Simulation summary

- Sc3Pd12Cu (P4/mmm): r2SCAN Sc 3d electron count per atom (filled states) 1.7, mean energy of the filled scandium 3d states measured from the Fermi level -2.68 eV, Pd 4d electron count per atom (filled states) 9.3, mean energy of the filled palladium 4d states measured from the Fermi level -2.74 eV, Cu 3d electron count per atom (filled states) 9.8, mean energy of the filled copper 3d states measured from the Fermi level -2.12 eV